Task: estimate the r2SCAN+rVV10 result for a free film of α-PbO2-type (Pbcn) GeO2 (Δμ(H2O) = -1.5 eV vs. the isolated molecule at 0 K, from bulk and surface energy terms alone) (remark: this method missed its lab check; rough under about 2 nm).
Answer: thickness below which it is more stable than the rutile (P42/mnm) phase (at that phase's density) 0.53 nm